Calculated properties

crystal  symmetry  system  theory  remark  result
bare amorphous InGaZnO4  -  O atom (bonded to H and C, and to Zn of the surface; donating an H bond to O) of intact adsorbed iPrOH, coverage 0.86 per nm²  PBEsol ΔSCF on r2SCAN+rVV10 geometries  its lab check passed, but had no case like this; one small patch, and a learned potential made the glass  core-level O 1s binding energy (from the vacuum level of the adsorbate-free surface, calibrated to one measured line) 538.66 eV; core-level O 1s binding-energy shift (relative to the substrate's own line) 2.58 eV
Si3≡Si• dangling bond near the Si₂N₂O/Si(001) interface  -  1.0 Å into the Si from interface 2, total charge 0, reaction: Si• + H2 → Si-H + H  LC-ωPBE  one path at one site in one model; the released atom ends up bonded, not free; an end point may not be fully relaxed; the same calculation in HSE06 missed its lab check  energy of the initial state relative to the neutral dangling bond alone and H2 in the gas 0.62 eV; energy of the transition state relative to the neutral dangling bond alone and H2 in the gas 1.44 eV; reaction energy from separated reactants to separated products 1.09 eV
non-crystalline In–Ga–Zn oxide with [In]:[Ga]:[Zn] = 3:1:1  -  O atom (bonded to 3 In and 1 Zn at 2.06 to 2.36 Å), undefected host, quenched structure no. 1  HSE06 on r2SCAN geometries  such values missed their lab check; a learned potential made the glass  quadrupole coupling C_Q of ¹⁷O 2.21 MHz
HfF₄(100) plus one HfF₄ unit  -  ligand transfer F* + SiHCl(CH3)2 → Cl* + SiHF(CH3)2, which hands Cl to the added Hf atom (originally bonded to 6 F), simulation cell with a 1.52 nm² cross-section parallel to the surface  HSE06-D3(BJ)//r2SCAN+rVV10  r2SCAN+rVV10 missed its lab check on barriers  activation barrier (from the adsorbed state) 0.80 eV; transition-state energy (relative to the separated reactants) 0.00 eV; reverse barrier (from the adsorbed products) 0.92 eV; overall barrier (largest rise from any state to a later one, desorption included) 0.80 eV
methylated amorphous SiO2 (a model of SiOCH), with 2.8 Si-CH3 and 1.4 OH per nm², carrying the product of O-H* + Ru(cymene)(chd) → O-Ru(cymene)(chd·H)*  -  reaction Ru(cymene)(chd·H)* + H2 → RuH(cymene)(chd·H)* + H* (with that H on an atom that held the fragment), surface cell area 1.45 nm², p = 10 Pa  transition-state theory on HSE06-D3(BJ)//r2SCAN+rVV10  not checked against measurements; a lower path may exist; one patch of a glass that a learned potential made; the slab may have a lower form; with estimated vibrations  log10 of the rate constant of the reaction from the adsorbed state in s⁻¹ (250 °C) 1.2
vacuum-separated ZrO₂ (001) slab containing 6 cation planes and constructed from the non-centrosymmetric orthorhombic structure (space group Pca2_1)  -  polar axis [001], 2 H₂O added to each side of the 27 Å² surface cell, positive and negative refer to the as-cut polarization  r2SCAN+rVV10  not checked against measurements; the film left that phase as it relaxed, and what it became depends on the search  excess stress per face along the cell's 5.06 Å edge (positive if tensile) -5.43 N/m; excess stress per face perpendicular to the cell's 5.06 Å edge (positive if tensile) -6.47 N/m; magnitude of the shear excess stress per face along the cell's 5.06 Å edge 0.14 N/m
wurtzite aluminium nitride  P6₃mc, #186  silicon substituting for aluminum, charge 0, spin 1/2, about Cs symmetry, nucleus: Al with 4 N at 1.88 to 1.91 Å, 5.22 Å from the atom with the most spin, mean of 2 alike  DD-PBE0 on HSE06 geometries  this charge is never the stable one; the isotropic part lacks core polarization  isotropic ²⁷Al hyperfine coupling a 33.4 MHz; axial ²⁷Al hyperfine coupling b (A∥ = a + 2b) 1.08 MHz
Br atom transfer from adsorbed SiBr₂I₂ to the Si-terminated NbSi₂(101̄2) surface, leaving SiBrI₂*  -  -  harmonic transition-state theory on rev-vdW-DF2  this method missed its lab check on barriers; further bonds break past the saddle  log10 of the forward rate constant in s⁻¹ (200 °C) 12.1; log10 of the forward rate constant in s⁻¹ (300 °C) 12.2; log10 of the forward rate constant in s⁻¹ (400 °C) 12.3; log10 of the backward rate constant in s⁻¹ (300 °C, per site at unit coverages) -1.7; log10 of the reaction probability per collision from the gas (300 °C) 0.0
β-Si₃N₄(0001) slab terminated by 6.0 NH₂ and 6.0 NH per square nanometer of surface  -  surface N atom (bonded to 2 H, and to C of the adsorbate; 1.8 Å above the adsorbate-free surface's top heavy atom) beside reacted HCHO (turned into CH4NO (with NH2 from the slab, on Si)), at a coverage of 0.67/nm²  HSE06 ΔSCF on r2SCAN+rVV10 geometries  its lab check passed, but had no case like this; other products may be lower  core-level N 1s binding energy (from the vacuum level of the adsorbate-free surface, calibrated to one measured line) 403.32 eV; core-level N 1s binding-energy shift (relative to the substrate's own line) 2.88 eV
cobalt disilicide  Fm3̄m, #225  migration of the germanium interstitial  PBEsol on r2SCAN geometries  not checked against measurements; a lower, disordered structure isn't counted  migration barrier (in all three dimensions) 2.84 eV; solution energy at the highest saddle (against bulk Ge) 4.64 eV
the gas-phase silylation TaF5 + SiH4 → Ta(SiH3)F4 + HF  -  -  PBE0-D3(BJ)//ωB97X-D3(BJ)  not checked against measurements  activation enthalpy at 298 K (from separated reactants, singlet path) 167.8 kJ/mol
gas-phase reaction Ru(tmm)(CO)2 + Si(NH2)(OSiH3)3 → RuH(NHSi(OSiH3)3)(tmm)(CO)2  -  second reactant: a molecular model of an amino group on oxide; surface modeled: silicon oxynitride; tmm: trimethylenemethane  ωB97X-D3(BJ)  a species has a lower, rearranged form; a species is a high-lying triplet, not what would really form  H-N distance (broken bond, in the product) 2.82 Å; H-N Mayer bond order (broken bond, in the product) 0.00; Ru-H distance (new bond in the product) 1.59 Å; Ru-H Mayer bond order (new bond in the product) 0.84; Ru-N distance (new bond in the product) 2.00 Å; Ru-N Mayer bond order (new bond in the product) 0.78
Mo(110) with half a monolayer of O adsorbed at three-fold hollows in a (2×1) pattern  -  Si atom (bonded to 4 F, and to O of the surface) of intact adsorbed SiF4, at a coverage of 0.89/nm²  RPBE ΔSCF on r2SCAN+rVV10 geometries  its lab check passed, but had no case like this; partly dissociated, with a bond stretched by over 18%; at best metastable, as a reacted form is lower  core-level Si 2p3/2 binding energy (from the Fermi level, calibrated to one measured line) 103.24 eV
gaseous WOBr3  -  -  PBE0-D3(BJ)  -  dipole moment 1.37 D; HOMO energy -6.38 eV; calculated HOMO-LUMO gap 2.66 eV; zero-point energy 14.5 kJ/mol; standard entropy at 298 K 409 J/(mol K)
brookite TiO₂ with 2 Ga substituting for Ti and 1 O vacancy per 16 formula units  -  most stable configuration found, fully relaxed cell, P1 symmetry  r2SCAN+rVV10  not checked against measurements; the brookite cell's phonons weren't tested  shortest lattice constant 5.133 Å; middle lattice constant 5.438 Å; longest lattice constant 9.169 Å; volume per formula unit 31.99 Å³; largest displacement from an ideal site 0.27 Å
gaseous RuOF  -  name: fluorooxoruthenium  ωB97M-V//ωB97X-D3(BJ)  a ground state's spin is unsure  change in the cation's energy on relaxing from the neutral's geometry -0.15 eV; change in the anion's energy on relaxing from the neutral's geometry -0.08 eV